ZnO in P63mc, O vacancy at the threading mixed (a+c) dislocation, Burgers vector 1/3⟨11-23⟩, line along [0001], glide plane (1-100), lowest core structure found, one defect per 10.4 Å of line
functional: DFT-r2SCAN
remark: this method missed its lab check in Si; may not be converged with the cell's size
E$_{b}$ to the dislocation (E$_{b}$ > 0 attractive), E$_{F}$ − E$_{VBM}$ = 0.11 eV: 1.92 eV
E$_{b}$ to the dislocation (E$_{b}$ > 0 attractive), E$_{F}$ − E$_{VBM}$ = 1.19 eV: 0.94 eV

SiC in F-43m, C interstitial at the Si-core 90° Shockley partial dislocation, Burgers vector 1/6⟨112⟩, line along ⟨110⟩, glide plane (111), core structure: glide set, with the double-period reconstruction, one defect per 12.3 Å of line
functional: HSE06 on r2SCAN geometries
remark: the same calculation in r2SCAN missed its lab check in Si
E$_{b}$ to the dislocation (E$_{b}$ > 0 attractive), E$_{F}$ − E$_{VBM}$ = 0.64 eV: 3.73 eV
E$_{b}$ to the dislocation (E$_{b}$ > 0 attractive), E$_{F}$ − E$_{VBM}$ = 2.23 eV: 4.40 eV

BAs in F-43m, P_B substitutional defect at a 30° Shockley partial with As core, Burgers vector 1/6⟨112⟩, line along ⟨110⟩, glide plane (111), core structure: glide set, with its core atoms paired along the line, one defect per 13.5 Å of line
functional: DFT-r2SCAN
remark: this method missed its lab check in Si
dislocation binding energy of the defect with charge +1, positive if attractive: 1.04 eV
dislocation binding energy of the defect with charge 0, positive if attractive: 1.85 eV

GaP in F-43m, Si replacing P at a full screw dislocation, Burgers vector 1/2⟨110⟩, line along ⟨110⟩, core structure: glide set, reconstructed with a double period, one defect per 15.4 Å of line
functional: HSE06 on r2SCAN geometries
remark: the same calculation in r2SCAN missed its lab check in Si
dislocation binding energy of the defect with charge -1, positive if attractive: 0.76 eV

InP in F-43m, C on In's site at the In core of the 90° Shockley partial, Burgers vector 1/6⟨112⟩, line along ⟨110⟩, glide plane (111), core structure: glide set, with the double-period reconstruction, one defect per 16.7 Å of line
functional: DFT-r2SCAN
remark: this method missed its lab check in Si; the core shifts or is rebuilt, so it depends on the defects' spacing; includes the potential of a charged line, which depends on the cell
E$_{b}$ to the dislocation (E$_{b}$ > 0 attractive), E$_{F}$ − E$_{VBM}$ = 0.54 eV: 1.60 eV
E$_{b}$ to the dislocation (E$_{b}$ > 0 attractive), E$_{F}$ − E$_{VBM}$ = 1.03 eV: 1.51 eV

Si in Fd-3m, interstitial La at the full screw dislocation core, Burgers vector 1/2⟨110⟩, line along ⟨110⟩, core structure: glide set, reconstructed with a double period, one defect per 15.4 Å of line
functional: HSE06 on r2SCAN geometries
remark: the same calculation in r2SCAN missed its lab check; the clean core has a lower form, which was corrected for
E$_{b}$ to the dislocation (E$_{b}$ > 0 attractive), E$_{F}$ − E$_{VBM}$ = 0.22 eV: 3.41 eV
E$_{b}$ to the dislocation (E$_{b}$ > 0 attractive), E$_{F}$ − E$_{VBM}$ = 0.95 eV: 3.37 eV

AlN in P6$_{3}$mc, Al-site Si at a full basal ⟨a⟩ screw dislocation, Burgers vector 1/3⟨11-20⟩, line along ⟨11-20⟩, core structure: shuffle set, in the middle of a six-membered ring, one defect per 12.4 Å of line
functional: HSE06 on r2SCAN geometries
remark: the same calculation in r2SCAN missed its lab check in Si
dislocation binding energy of the defect with charge +1, positive if attractive: 0.13 eV

ZnSe in F-43m, V_Se at an undissociated perfect screw dislocation, b = 1/2⟨110⟩, ξ ∥ ⟨110⟩, lowest-energy core among those found, 16.0 Å of line per defect
functional: DFT-r2SCAN
remark: this method missed its lab check in Si; the core shifts or is rebuilt, so it depends on the defects' spacing
dislocation binding energy of the defect with charge +2, positive if attractive: 1.30 eV
dislocation binding energy of the defect with charge 0, positive if attractive: 1.48 eV

GaAs in F-43m, substitutional As on the Ga site at the Ga core of a Lomer dislocation, Burgers vector 1/2⟨110⟩, line along ⟨110⟩, glide plane (001), core structure: 5/7 ring, one defect per 16.0 Å of line
functional: DFT-r2SCAN
remark: this method missed its lab check in Si; the crystal between the cell's cores is strongly sheared
dislocation binding energy of the defect with charge 0, positive if attractive: 1.43 eV

Ag in Fm-3m, Ti_Ag at the 1/2⟨110⟩ edge dislocation, 1/2⟨110⟩(111) slip system, dislocation line along ⟨112⟩, one defect every 9.9 Å along the dislocation
functional: r2SCAN on PBEsol geometries
remark: this method missed its lab check; relaxed with another moment than this method's; only the best place tried, as it's hardly bound or is repelled
defect–dislocation binding energy, positive for attraction: -0.02 eV

Nb in Im-3m, 1/2⟨111⟩ screw dislocation with an O interstitial, b = 1/2⟨111⟩, ξ ∥ ⟨111⟩, defect repeated periodically every 8.5 Å along the line
functional: RPBE on PBEsol geometries
remark: the same calculation in r2SCAN missed its lab check in other metals
defect–dislocation binding energy, positive for attraction: 0.12 eV

Pt in Fm-3m, Zr solute substituting for Pt at the 60° dislocation with Burgers vector 1/2⟨110⟩, 1/2⟨110⟩(111) slip system, dislocation line along ⟨110⟩, one defect every 8.3 Å along the dislocation
functional: r2SCAN on PBEsol geometries
remark: this method missed its lab check in other metals
defect–dislocation binding energy, positive for attraction: 0.25 eV